DFT results

* rock-salt ScSb (Fm-3m): PBE (remark: without LO-TO splitting) top zone-centre optical mode 208 cm^-1
* double perovskite Ba2YNbO6: PBE (remark: doubtful) me* 0.68 m0